First-principles data

Co4InSn4Pb3 [Amm2] was studied in r²SCAN, where its average distance from Pb to its 4 nearest neighbors equals 2.803 Å.